DFT results

| Formula | Symmetry | System | Functional | Remark | Substitution energy [eV] |
|---|---|---|---|---|---|
| AgAl5 | P3m1 | Cd_Al (site 6 of 10), 1 in 40 | SCAN+rVV10 | doubtful: it includes the strain energy of another functional's geometry | 0.5 |
| Pd3Bi2S2 | I213 | Sn_Bi, 1 in 8 | r²SCAN+SOC | doubtful: it includes the strain energy of another functional's geometry | -0.2 |
| Hf4BN2 | Cmcm | O_N, 1 in 12 | DFT (LDA) | doubtful: it includes the strain energy of another functional's geometry | -1.4 |
| MnIr2Co | P4/mmm | vanadium-on-manganese substitution, 1 in 8 | r²SCAN+rVV10 | doubtful: the run may have ended in a false, metastable or unconverged electronic or spin state | -0.9 |
| Li4HF3 | Pm-3m | O_F, 1 in 12 | SevenNet-0+D3(BJ) (machine-learned potential) | - | 2.3 |
| Rb4AuICl2 | P2/m | S_Cl (site 2 of 2), 1 in 8 | PET-OMat-S+D3(BJ) (machine-learned potential) | - | 2.8 |
| Ir3Co4Ag | P2/m | Mn_Co (site 1 of 3), 1 in 16 | TM | doubtful: it includes the strain energy of another functional's geometry | -0.4 |
| CsBi2Br7 | P-1 | Pb_Bi (site 2 of 2), 1 in 8 | MS0 | doubtful: it includes the strain energy of another functional's geometry | 0.7 |
| Ni2AgIn | P-3m1 | Ge_In (6-fold site), 1 in 9 | DFT-PBEsol | - | -0.6 |
| Hf3Ta2S3Se7 | P3m1 | Sb_Se (site 4 of 7), 1 in 21 | r²SCAN+D3(BJ) | - | 2.9 |
| Mg2Zn6S7Se | P3m1 | Te_S (site 4 of 7), 1 in 21 | TM | doubtful: it includes the strain energy of another functional's geometry | 1.1 |
| Y2VIr3 | R-3m | Mo substituting for V, 1 in 4 | DFT-HSE06 | - | 0.8 |
| WV2O6 | P42/mnm | As_V, 1 in 8 | DFT-r2SCAN | - | 4.7 |
| wurtzite CdS | P63mc | Ir_Cd, 1 in 18 | SCAN+rVV10 | doubtful: it includes the strain energy of another functional's geometry | 3.7 |
| Sn3Ge2Si | Pmm2 | Al substituting for Si (site 1 of 2), 1 in 4 | DFT (LDA) | doubtful: it includes the strain energy of another functional's geometry | -0.1 |
| NbIr | P4/mmm | Bi_Nb, 1 in 16 | PET-OMat-S (machine-learned potential) | - | 2.2 |